First-principles data

amorphous 3:1:2 indium-gallium-zinc oxide, Zn atom (bonded to 5 O at 2.00 to 2.26 Å), defect-free quenched configuration #5 by r2SCAN meta-GGA (remark: such values missed their lab check; a learned potential made the glass) => quadrupole coupling C_Q of ⁶⁷Zn -8.2 MHz, field-gradient asymmetry η 0.39
clean Ru(0001), N atom (in C10H24N3W; bonded to C and W, and to Ru of the surface; one of 2 alike) of reacted W(NtBu)2(NMe2)2 (split into C10H24N3W (on Ru) and C2H6N (on Ru)), θ = 0.63 nm⁻² by PBEsol ΔSCF on r2SCAN+rVV10 geometries (remark: not checked against measurements; other products may be lower) => core-level N 1s binding-energy shift (relative to N bonded to C and W in gaseous W(NtBu)2(NMe2)2, after adding the adsorbate-free surface's work function) 0.15 eV
the gas-phase reaction GaH2(hmds) → GaH + SiMe3(NHSiMe3), hmds: bis(trimethylsilyl)amido by transition-state theory on r2SCAN-D4//PBE0-D3(BJ) (remark: not checked against measurements) => log10 of the high-pressure rate constant in s⁻¹ (200 °C) -11.1, log10 of the high-pressure rate constant in s⁻¹ (300 °C) -6.9, log10 of the high-pressure rate constant in s⁻¹ (400 °C) -3.9
cubic BN, Co_i by DD-RSH-CAM => distance from the Co atom to its nearest neighbour, N (charge +3) 1.83 Å, distance from the Co atom to its nearest neighbour, B (charge +2) 1.80 Å, distance from the Co atom to its nearest neighbour, B (charge +1) 1.76 Å, distance from the Co atom to its nearest neighbour, N (charge 0) 1.77 Å, distance from the Co atom to its nearest neighbour, N (charge -1) 1.69 Å
zinc-blende InAs (F-43m, #216), Mg_In, q = -1, n_def = 1 × 10²⁰ cm⁻³, no scattering by free carriers by r2SCAN + T-matrix and Boltzmann transport (remark: this method missed its lab check on dopants that give free carriers; the defect's scattering is probably a little low; the change in the bonds probably reaches beyond the atoms calculated; the host's gap nearly or wholly closes in this functional) => mean phonon-defect scattering rate from the force-constant change alone (0.5 THz) 0.030 ns⁻¹, mean phonon-defect scattering rate from the force-constant change alone (1 THz) 1.0 ns⁻¹, mean phonon-defect scattering rate from the force-constant change alone (1.5 THz) 12 ns⁻¹, mean phonon-defect scattering rate from the force-constant change alone (2 THz) 9.5 ns⁻¹
amorphous InGaZnO4 of low density (5.53 g/cm³), In atom (with a share of the trapped electrons; neighbours O at 2.14, 2.21, 2.30 and 2.42 Å; nearest metal Zn at 2.61 Å; 4.13 Å from the defect) at an O vacancy holding one H (charge -1; as H on metal; the missing O was bonded to 1 Ga and 2 Zn; nearest metals Ga at 1.6 Å, Zn at 2.4 Å, Zn at 2.8 Å, Zn at 3.3 Å and Ga at 3.3 Å) by HSE06 on r2SCAN geometries (remark: such values missed their lab check, which had only other elements; a learned potential made the glass; metals trap two of the electrons, and in HSE06 such forms are almost never as stable as charge +1) => quadrupole coupling C_Q of ¹¹⁵In -257 MHz, field-gradient asymmetry η 0.06
zinc-blende BP, As_B, q = +2, without phonon-carrier scattering by PBEsol (partly with r2SCAN force constants) + T-matrix and Boltzmann transport (remark: the same calculation in r2SCAN missed its lab check on dopants that give free carriers; from a small supercell, whose images affect the defect strongly) => threshold defect concentration (lowering the lattice thermal conductivity at 300 K by 10%) 1.4e+18 cm⁻³, threshold defect concentration (lowering the lattice thermal conductivity at 300 K by 50%) 3.5e+19 cm⁻³
C6H6 adsorbed on silicon-terminated C54-TiSi2(111) after deposition of 18.4 at./nm² of silicon, surface cell area 1.36 nm² by rev-vdW-DF2 (remark: this method missed its lab check on clean surfaces; the surface itself rearranges; the layer rearranges into a lower form than its reference; an adsorbed state may be short-lived; the layer is metastable) => adsorption energy (negative if bound) -0.77 eV